First-principles data

With DFT-r2SCAN, we obtain for Tc at the Ga position in monoclinic indium gallium zinc oxide (InGaZnO4) [P2/m, No. 10] (cation-ordered cell, M = 3 μB at charge +1, M = 4 μB at charge 0) (remark: one charge would lose its carrier to a band) an offset ΔQ of the potential energy curve minima for charge states +1 and 0 of 2.96 amu^½ Å and a maximum atomic displacement between charge states +1 and 0 of 0.24 Å.